Simulation summary

compound, functional, remark, result
film of P21/c barium orthotitanate (001) on Cmce iron disilicide (110), r2SCAN+rVV10, -, ideal work of separation 1.34 J/m²; shortest distance across the interface 1.76 angstrom; dipole potential step across the interface -3.13 eV
interface between rhodium(111) and δ-MoN-structured molybdenum mononitride (0001), r2SCAN+rVV10, -, ideal work of separation 3.61 J/m²; work of adhesion (limited to the metal's work of cohesion) 3.61 J/m²; Young contact angle θY 69 degrees; equilibrium interfacial distance d0 1.42 angstrom
film of P21/m Pt6Si5(001) on I4/mcm copper dialuminide (110), r2SCAN+rVV10, -, ideal work of separation 3.02 J/m²; shortest distance across the interface 2.39 angstrom; ΔΦ (Pt6Si5 relative to CuAl2) 0.50 eV
film of I4/mmm protactinium(110) on Fd-3m magnesium aluminate (111), r2SCAN+rVV10, this method failed a lab check: work of separation, ideal work of separation 2.33 J/m²